Simulation summary

When a film of I4/mcm Mo5Ge3 (101) on R-3c InF3 (01-12) is calculated with r²SCAN+rVV10, the shortest distance across the interface is 2.06 Å and the interfacial dipole shift is -1.66 eV.
We ran r²SCAN+rVV10 on a film of Fm-3m BaO (100) on Fd-3m CoAl2O4 (100) and found that its shortest distance across the interface is 1.74 Å and its interfacial dipole shift is -1.73 eV.
When I-42d CuAlSe2(110) on Pm-3m PbTiO3(110) is calculated with r²SCAN+rVV10, the shortest distance across the interface is 1.75 Å and the interfacial dipole shift is 1.43 eV.
We ran r²SCAN+rVV10 on a film of Pbcn Mo2C (010) on Fd-3m C (110), lattice match 2 and found that its shortest distance across the interface is 1.60 Å.
When Pnma Cr3C2(101) on P42/mnm GeO2(110) is calculated with r²SCAN+rVV10, the shortest distance across the interface is 1.94 Å and the interfacial dipole shift is -0.948 eV.
When a film of Pm-3m BaMoO3 (100) on Fd-3m Ge (100) is calculated with r²SCAN+rVV10, the shortest distance across the interface is 2.51 Å and the interfacial dipole shift is -1.69 eV.
When a film of Fm-3m DyH2 (111) on P63mc AlN (10-10) is calculated with r²SCAN+rVV10, the shortest distance across the interface is 1.66 Å and the interfacial dipole shift is 0.0295 eV.
When a film of Im-3m Mo (100) on I41/amd YPO4 (110) is calculated with r²SCAN+rVV10, the shortest distance across the interface is 2.18 Å and the interfacial dipole shift is 0.292 eV.
When a film of I4/mmm TiAl3 (001) on F-43m ZnS (100), lattice match 2 is calculated with r²SCAN+rVV10, the shortest distance across the interface is 2.58 Å and the interfacial dipole shift is 0.0430 eV.
When a film of I-4 Ni3P (100) on Pm-3m SrTiO3 (100) is calculated with r²SCAN+rVV10, the shortest distance across the interface is 1.88 Å and the interfacial dipole shift is 0.476 eV.
We ran r²SCAN+rVV10 on P63/mmc Ti(10-11) on Pnma CaSnO3(010) and found that its shortest distance across the interface is 1.90 Å and its interfacial dipole shift is 0.570 eV.
When P63/mmc Ti(0001) on R-3c LaAlO3(0001), fit 3 is calculated with r²SCAN+rVV10, the shortest distance across the interface is 2.00 Å and the interfacial dipole shift is 1.97 eV.
When a film of Pm-3m HoTl (110) on Fm-3m LiCl (100) is calculated with r²SCAN+rVV10, the shortest distance across the interface is 2.80 Å and the interfacial dipole shift is 1.17 eV.
When P63/mmc Ti2AlC(0001) on P63mc GaN(10-10) is calculated with r²SCAN+rVV10, the shortest distance across the interface is 2.02 Å and the interfacial dipole shift is 0.684 eV.
When a film of I4/mmm In (101) on F-43m BP (111)A, lattice match 3 is calculated with r²SCAN+rVV10, the shortest distance across the interface is 2.32 Å and the interfacial dipole shift is -1.91 eV.
We ran r²SCAN+rVV10 on a film of P63/mmc Tm (0001) on P63mc AlN (0001)B, lattice match 2 and found that its shortest distance across the interface is 2.40 Å and its interfacial dipole shift is 1.07 eV.
We ran r²SCAN+rVV10 on a film of P42/mnm RuO2 (100) on P42/mnm TiO2 (100), lattice match 3 and found that its shortest distance across the interface is 1.98 Å and its interfacial dipole shift is -0.657 eV.
We ran r²SCAN+rVV10 on a film of P63/mmc Hf (10-10) on R-3m MgCN2 (01-12) and found that its shortest distance across the interface is 2.21 Å and its interfacial dipole shift is 1.17 eV.
We ran r²SCAN+rVV10 on a film of P63/mmc Zr2InN (0001) on F-43m BN (111)A, lattice match 3 and found that its shortest distance across the interface is 2.10 Å and its interfacial dipole shift is -1.92 eV.
We ran r²SCAN+rVV10 on I4/mcm Mo2B(001) on F-43m GaP(100) and found that its shortest distance across the interface is 2.42 Å and its interfacial dipole shift is -1.04 eV.
We ran r²SCAN+rVV10 on a film of P63/mmc Hf (0001) on F-43m BAs (111)B, lattice match 2 and found that its shortest distance across the interface is 2.22 Å and its interfacial dipole shift is -0.128 eV.
We ran r²SCAN+rVV10 on a film of Pm-3m Pd3Sn (111) on P-3m1 Ho2O2Se (0001) and found that its shortest distance across the interface is 2.24 Å and its interfacial dipole shift is 1.02 eV.
When Fm-3m Au(110) on Pnma P2O5(100) is calculated with r²SCAN+rVV10, the shortest distance across the interface is 2.72 Å and the interfacial dipole shift is 0.249 eV.
When a film of P6/mmm YCu5 (10-10) on Pmc21 AlGaN2 (010) [wurtzite (10-10)] is calculated with r²SCAN+rVV10, the shortest distance across the interface is 2.38 Å and the interfacial dipole shift is -0.748 eV.
When P63/mmc Co(10-11) on R-3m Ba3As2O8(01-12) is calculated with r²SCAN+rVV10, the shortest distance across the interface is 1.99 Å and the interfacial dipole shift is 2.09 eV.
When a film of Fm-3m Co2FeAl (100) on I-42d CuAlTe2 (001) is calculated with r²SCAN+rVV10, the shortest distance across the interface is 2.34 Å and the interfacial dipole shift is -1.30 eV.
When I4/mmm WSi2(110) on F-43m AlSb(111)B, fit 3 is calculated with r²SCAN+rVV10, the shortest distance across the interface is 2.36 Å and the interfacial dipole shift is 0.394 eV.
We ran r²SCAN+rVV10 on a film of R-3c Ga2O3 (01-12) on P-43m Cu3NbS4 (110) and found that its shortest distance across the interface is 1.91 Å.
When a film of P63/mmc AuSn (0001) on Fm-3m SrO (100) is calculated with r²SCAN+rVV10, the shortest distance across the interface is 2.18 Å and the interfacial dipole shift is 2.00 eV.
When a film of P63/mmc RhTe (10-10) on F-43m BAs (110) is calculated with r²SCAN+rVV10, the shortest distance across the interface is 1.93 Å and the interfacial dipole shift is -0.222 eV.
When a film of I41/amd MoB (001) on I4/mmm PbF4 (001) is calculated with r²SCAN+rVV10, the shortest distance across the interface is 1.37 Å and the interfacial dipole shift is -3.75 eV.
When a film of P-421c Pd4Se (100) on P42/mnm SnO2 (100) is calculated with r²SCAN+rVV10, the shortest distance across the interface is 2.05 Å and the interfacial dipole shift is -1.65 eV.